Calculated properties

We ran HISS on an Au_Al center in alpha-aluminium oxide (net magnetization 1 μB (q = -1), 0 μB (q = -2)) (remark: such values missed their lab check) and found that its emission FWHM at 0 K for electron capture in charge state -1 is 0.62 eV and its emission bandwidth at 0 K for hole capture by a center of charge -2 is 0.55 eV.
We ran r2SCAN+rVV10 on rev-vdW-DF2 geometries on an ordered monolayer of the phosphonic acid C18H39O3P (R-PO(OH)2 → RPO3H* + ½ H2, R = octadecyl) on Cu(110) (clean surface) (3.19 molecules/nm², 2 per cell) (remark: not checked against measurements; a thicker slab binds a little more weakly) and found that its per-molecule reaction energy ΔE_r (from the uncoated surface and gaseous reactant, ΔE_r < 0 favorable) is -3.50 eV.
We ran HSE06-D3//r2SCAN+rVV10 on ZnEt2 adsorbed on β-Si3N4(10-10) with 4.5 NH2 and 4.5 NH per nm² (adsorbed as the whole molecule, 0.76 per square nanometre) (remark: not checked against measurements) and found that its adsorption energy, negative when adsorption is favourable is -1.17 eV.
When C_i near SiO₂/4H-SiC on the polar (0001) and (0001̄) faces (model 3) (4.8 Å into the amorphous SiO₂ from interface 1, the Si face, (0001), of 4H-SiC against SiO₂, bonded to 1 O + 1 Si at charge +2, bonded to 1 O + 2 Si at charge -2) is calculated with DFT-r2SCAN (remark: one site in one model; includes a wider rearrangement of the stack; the defect moves or rebonds away from this site; its depth differs with its charge; the same calculation in HSE06 missed its lab check), the trap energy E_T − E_V for the +2/0 transition, with E_V of 4H-SiC is 0.02 eV.